Within LAK on r2SCAN geometries, an O atom (bonded to 3 In and 1 Ga at 2.14 to 2.22 Å) in melt-quenched amorphous InGaZnO4 (quench rate 270 K/ps) (pristine, quenched model 5) (remark: such values missed their lab check; a learned potential made the glass; the sign means little, as η is near 1) is found to have a nuclear quadrupole coupling constant C_Q of ¹⁷O of 1.21 MHz.